Calculated properties

Mg<sub>2</sub>PdCu in P4/mmm, tetragonal | DFT-r2SCAN | states at the Fermi level 0.33 per eV per atom
Cs<sub>2</sub>NaCrCl<sub>6</sub> in Fm-3m, cubic | r2SCAN+U+rVV10 | bulk over shear modulus 1.64 | longitudinal sound speed 3.80 km/s | transverse sound speed 2.20 km/s | mean sound speed 2.44 km/s | Debye temperature 244 K | minimum lattice thermal conductivity 0.51 W/(m K)
La<sub>2</sub>ScGa<sub>2</sub> in C2/m, monoclinic | DFT-r2SCAN | magnetisation 0.033 T | spin polarisation at Fermi level 20 %
RbAuO<sub>2</sub> in Cmcm, orthorhombic | DFT-HSE06 | theoretical least direct gap 3.75 eV | theoretical band gap with spin-orbit coupling 3.33 eV | theoretical least direct gap with spin-orbit coupling 3.79 eV